Computed values

HSE06 run on Zr3PdAu5Al3 (space group Imm2, #44) finished: formation energy = -0.7 eV/atom